First-principles data

- reaction N2H4* → 2 NH2* on Ru(10-15) precovered with 1.2 dmbd per nm², 1.69 nm² cell, dmbd: 2,3-dimethylbutadiene: harmonic transition-state theory on optB88-vdW//rev-vdW-DF2 (remark: the same calculation in rev-vdW-DF2 missed its lab check on clean surfaces' barriers; any barrier to entering the layer is left out) log10 of the reaction probability per collision from the gas (300 °C, if the layer doesn't block it) 0.0